Computed values

BaYb2CoO5 (Pnma); r²SCAN+U; electron effective mass m* 15.00 m₀
Ca2Ru2Rh3B4 (Fmmm); DFT (r2SCAN); Re εr at 633 nm wavelength -0.88; dielectric loss factor ε″ at 633 nm wavelength 15
hexagonal Ag₂Zn (#189); DFT (r2SCAN); volume-specific absorption cross-section σ_abs/V of a small sphere in H₂O (400–700 nm) 14 μm²/μm³; volume-specific absorption cross-section σ_abs/V of a small sphere in H₂O (700–1350 nm) 3.2 μm²/μm³
hexagonal La₃IrIn₃Sn₂ (#189); DFT (r2SCAN); tin 5p occupation number per atom 2.8; band center ε_5p − EF of occupied Sn states -2.32 eV
Fe3O4 (Imma); r²SCAN+U shifted to the HSE06 gap; long-wavelength index of refraction 2.41; ε∞ 5.82; real part of the complex refractive index at 589 nm 2.34; optical birefringence (λ → ∞) 0.131; birefringence (λ = 589 nm) 0.180; E_onset (direct absorption, α = 1/μm) 1.47 eV; vs experiment: Fe3O4 (magnetite, Fd-3m): refractive index = 2.42 (visible)
monoclinic ZnGa₂Se₂S₂ (#5); DFT (r2SCAN); hole effective mass along the a axis 0.29 m₀; hole effective mass along the b axis 1.1 m₀; mh* (⊥ ab plane) 8.6 m₀
orthorhombic Mg₁₄MnCrO₁₆ (#47); r²SCAN+U shifted to the HSE06 gap; RI at 589 nm (along a) 1.86; refractive index along the b axis at 589 nm 1.74; refractive index n in the crystallographic c direction at λ = 589 nm 1.74
monoclinic Sc₄Hf₂C₃S₃ (#15); DFT (r2SCAN); N(EF) with SOC 0.28 per eV per atom; cohesion energy calculated with SO coupling 6.53 eV atom⁻¹